## La7Ru2Ga2 in Imm2
DFT-r2SCAN results
interband contribution to ε2 at 3 eV: 14
interband contribution to ε2 at 5 eV: 6.0

## NaAgSnBr6 in P312
r²SCAN+rVV10 results
mean atomic volume: 29.8 Å^3/atom

## LaPdAu in Cmcm
DFT-r2SCAN results
magnitude of the Pd quadrupole coupling constant: 221 MHz
frequency of the uppermost Pd NQR line: 58.9 MHz

## TiCu3Zn in No. 63
DFT-r2SCAN results
Ti 3d PDOS at EF (states/eV/Ti atom): 0.80
Cu 3d PDOS at EF (states/eV/Cu atom): 0.066
Zn 3d PDOS at EF (states/eV/Zn atom): 0.008